According to r2SCAN, a substitutional calcium impurity at the zirconium site neighboring a substitutional nitrogen impurity at the oxygen site (Ca_Zr–N_O) in monoclinic ZrO2 (C1-symmetric defect at the 3-fold O site, q = +3) (remark: the structure may be metastable in r2SCAN) has an average distance between the defect N atom and 2 neighboring O atoms of 1.263 angstrom and a net integrated spin magnetization of 0 Bohr magnetons.
At the RPBE at r²SCAN's lattice level, a substitutional nitrogen impurity at the oxygen site (N_O) in rhombohedral LaAlO3 (space group R-3c, No. 167) (defect charge +3, C1 point symmetry) shows an average distance between the defect N atom and 2 neighboring O atoms of 1.495 angstrom.